Task: estimate the HSE06 result for Ge substituting for Si in Y2RuFeSi2 (P-4m2) (1 in 8).
Answer: density of states within about 0.4 eV of the Fermi level 0.482 states/eV per atom

Task: estimate the r2SCAN result for ordered Hf1.5Zr1.5ZnO (Cm).
Answer: bulk modulus 152 GPa

Q: What does r2SCAN give for the (110) surface of V8Ir (I4/mmm) (12.6 Å film)?
A: The calculated band gap is 0.0 eV.

Q: What does LDA give for the (010) surface of ordered Hf1.5Zr0.5CN (C2/m) (6.5 Å film)?
A: The work function is 3.3 eV.

Task: estimate the r2SCAN+SOC result for the (11-20) surface of lanthanum hafnium germanide LaHfGe3 (P6_3/mmc) (12.8 Å film) (remark: doubtful: it includes the strain energy of another functional's geometry).
Answer: surface energy 1.3 J/m2

Task: estimate the MACE-MPA-0 (machine-learned potential) result for intermetallic Sr3In4Al2 (C2/m).
Answer: bulk modulus 36 GPa

Q: What does PBEsol give for the iron platinum oxide FePtO3 (Cmmm)?
A: The formation energy is -0.8 eV/atom.

Q: What does TASK give for the (101) surface of tetragonal Ag2CdI4 (I-42m) (5.7 Å film)?
A: The electron affinity is 2.5 eV.

Task: estimate the HSE06 result for a neutral V-on-Hf antisite in HfV3Ga2N2 (P3m1) (32-atom cell, from the pure elements) (remark: doubtful: it includes the strain energy of another functional's geometry).
Answer: formation energy 0.4 eV

Task: estimate the PBEsol result for Al substituting for Fe (site 1 of 2) in Rb4K2Fe2O5 (Cm) (1 in 4).
Answer: net spin moment of the cell 5 μB and largest spin moment on one atom 3.147 μB

Task: estimate the LDA result for Sb at the S position in 2H-GaS (1 in 16) (remark: doubtful: it includes the strain energy of another functional's geometry).
Answer: substitution energy 2.6 eV

Task: estimate the HISS result for intermetallic AuInSn (F-43m) (remark: doubtful).
Answer: density of states within about 0.4 eV of the Fermi level 0.240 states/eV per atom

Q: What does PBEsol give for the (100) surface of ZnSb2 (P21/c) (9.8 Å film)?
A: The calculated band gap is 0.6 eV.

Task: estimate the r2SCAN+rVV10 result for La3MnRu5Sb6 (P2) (far pair).
Answer: density of states within about 0.4 eV of the Fermi level 0.637 states/eV per atom, spin polarisation near the Fermi level -8.18 %, net spin moment of the cell 6.999 μB and largest spin moment on one atom 3.937 μB

Q: What does HSE06 give for Ge at the P position (site 1 of 2) in BaCoO7P2 (P-1) (1 in 12) (remark: doubtful: it includes the strain energy of another functional's geometry)?
A: The substitution energy is 5.0 eV.

Q: What does r2SCAN+rVV10 give for the (11-20) surface of strontium vanadium zinc fluoride SrVZnF6 (P312) (8.1 Å film) (remark: doubtful: it includes the strain energy of another functional's geometry)?
A: The surface energy is 0.8 J/m2.

Task: estimate the LDA result for the (10-10) surface of Pb3S2Se4Sn3 (P-3m1) (3.6 Å film) (remark: doubtful: it includes the strain energy of another functional's geometry).
Answer: surface energy 0.6 J/m2

Task: estimate the WC result for the (100) surface of intermetallic Pt4Cu5Al (P-1) (8.4 Å film) (remark: doubtful: it includes the strain energy of another functional's geometry).
Answer: surface energy 2.0 J/m2

Task: estimate the r2SCAN result for the (110) surface of intermetallic BaAu2Al3 (C2/m) (8.4 Å film).
Answer: surface energy 0.9 J/m2

Task: estimate the LDA result for a neutral vacant Sn site in PbSSeSn (P2_1/m) (32-atom cell, from the pure elements) (remark: doubtful: it includes the strain energy of another functional's geometry).
Answer: formation energy 1.7 eV

Task: estimate the PBEsol+DMFT result for the tantalum molybdenum carbide Ta2Mo2C3 (C2/m).
Answer: largest lasting moment of a d shell in the paramagnet 0.072 μB, largest instantaneous moment of a d shell 1.740 μB and mass enhancement of the quasiparticles 1.063

Task: estimate the PBEsol result for ordered Mg0.5Cd0.5S0.75Te0.25 (P3m1).
Answer: bulk modulus 51 GPa

Q: What does r2SCAN+rVV10 give for a neutral vacant Se site (next to 1 Mo and 2 V) in molybdenum vanadium selenide MoVSe4 (Pmma) (24-atom cell, from the pure elements) (remark: doubtful: it includes the strain energy of another functional's geometry)?
A: The formation energy is 2.5 eV.

Task: estimate the PBEsol result for ordered Cd0.6Zn0.4Se0.6S0.4 (Cm).
Answer: hole mass (harmonic mean over directions) 0.245 m_e

Q: What does PBEsol give for the (101) surface of scheelite-type O4SmV (9.3 Å film)?
A: The calculated band gap is 0.0 eV.

Task: estimate the HSE12s result for the (10-10) surface of intermetallic Ti2NiAl3 (P6_3/mmc) (13.2 Å film).
Answer: calculated band gap 0.0 eV

Q: What does PBEsol give for the (100) surface of intermetallic PdAu2Al6 (Immm) (4.2 Å film)?
A: The density of states within about 0.2 eV of the Fermi level is 0.562 states/eV per atom.

Q: What does PBEsol give for the (010) surface of intermetallic Ti2Pt3 (Cmcm) (7.1 Å film)?
A: The calculated band gap is 0.0 eV.

Q: What does PBEsol give for a 2D form of HfS2Se2Ta?
A: The work function is 5.1 eV.

Q: What does r2SCAN give for a neutral Cs-on-K antisite in CsKIn2Pb2 (P4mm) (24-atom cell) (remark: doubtful)?
A: The density of states within about 0.4 eV of the Fermi level is 0.192 states/eV per atom.

Task: estimate the HSE06 result for Cd at the Cu position in rhombohedral beta-CCuNS (12.5% Cd).
Answer: calculated widest gap near the Fermi level 2.234 eV and calculated gap between filled and empty levels 0.000 eV
In experiments on CCuNS (β, R3m), the optical gap is 3.6 eV (p-type, absorption edge at 345 nm, diffuse reflectance).

Task: estimate the PBEsol result for a neutral Mg vacancy (site 2 of 3) in Mg3Cd3S2Se4 (Cm) (36-atom cell, from the pure elements) (remark: doubtful).
Answer: formation energy 5.3 eV